Q: What does DFT (LDA) give for a HfNi2Sn2Zr(11-20) slab [R3m] (slab thickness = 6.4 Å)?
A: The surface energy γ is 2.24 J/m2.

Q: What does DFT-PBE give for As4Ta5 [I4/m] (remark: doubtful: it includes the strain energy of another functional's geometry)?
A: The E_form is -0.51 eV/atom.

Q: What does PBE+D3(BJ) give for 2H-S2Sn [P-3m1]?
A: The electron effective mass is 0.39 m_e.

Task: estimate the DFT (LDA) result for the (11-20) surface of LiBSe2 [P3m1] (5.3 Å film).
Answer: surface energy γ 0.08 J/m2

Q: What does DFT-PBE give for Bi substituting for S in ZnS [P3m1] (1 in 18)?
A: The substitutional energy is 3.69 eV.

Task: estimate the PBEsol+D3 result for covellite CuS [P63/mmc].
Answer: density of electronic states g(E) within roughly 0.4 eV on either side of the Fermi level 0.295 states/eV per atom

Task: estimate the PBE+D3(BJ) result for a Ta-for-Hf substitution (Ta_Hf) in HfS3TeZr [P3m1] (1 out of 4) (remark: doubtful).
Answer: density of electronic states g(E) within roughly 0.4 eV on either side of the Fermi level 0.319 states/eV per atom

Q: What does DFT-PBE give for Al3CuIn2O8 [P1] (remark: doubtful)?
A: The density of electronic states g(E) within roughly 0.4 eV on either side of the Fermi level is 0.111 states/eV per atom and the spin polarization around the Fermi energy is -22.66 %.